DFT results

- IrCo3Zr4 in Pmmm: r²SCAN formation energy -0.49 eV per atom